tellurium-I(10-11) surface, 16.0 Å thick film | PBE (remark: doubtful: it includes the strain energy of another functional's geometry) | γ_surf 0.28 J m-2
zinc-blende GeC (space group F-43m) | PBEsol | modulus of rigidity (Hill average) 152.7 GPa | Young's modulus E in the Hill approximation 359.6 GPa | polycrystalline Poisson's ratio ν (Hill average) 0.178 | polycrystalline longitudinal sound velocity 8.115 km s⁻¹ | polycrystalline transverse sound velocity 5.080 km s⁻¹ | elastic Debye temperature θD 730.1 K